Sr2Pd3PtSb4 in P-4m2 by DFT-r2SCAN -> unscreened Drude plasma energy 4.04 eV, lowest bare plasma energy over all polarisations 2.26 eV, energy of the lowest plasmon mode 13.45 eV, −ε1/ε2 at 633 nm 0.68, solar absorptivity of the opaque material 40 %, daylight transmittance of a 10 nm film 52 %
Ir₂AgZn₉ in No. 123 by DFT-r2SCAN -> unscreened Drude plasma energy 5.80 eV, lowest bare plasma energy over all polarisations 4.24 eV, energy of the lowest plasmon mode 14.60 eV, −ε1/ε2 at 633 nm 0.77, solar absorptivity of the opaque material 30 %, daylight transmittance of a 10 nm film 30 %
CuPdS₂ in No. 53 by DFT-r2SCAN -> unscreened Drude plasma energy 2.91 eV, lowest bare plasma energy over all polarisations 2.33 eV, energy of the lowest plasmon mode 20.32 eV, solar absorptivity of the opaque material 62 %, daylight transmittance of a 10 nm film 38 %, spectral width of the hyperbolic regime 0.00 eV
SrMg₂Ir₂B in No. 123 by DFT-r2SCAN -> unscreened Drude plasma energy 3.77 eV, lowest bare plasma energy over all polarisations 3.66 eV, energy of the lowest plasmon mode 13.03 eV, solar absorptivity of the opaque material 55 %, daylight transmittance of a 10 nm film 45 %, spectral width of the hyperbolic regime 0.00 eV